Computed values

When alpha-cristobalite SiO2 is calculated with BKS (force field), the energy relative to the C2/c structure is 9.52 meV/atom. We ran MACE-MPA-0 (machine-learned potential) on cubic SbO2 [#225] and found that its energy relative to the C2/c structure is 337.0 meV/atom.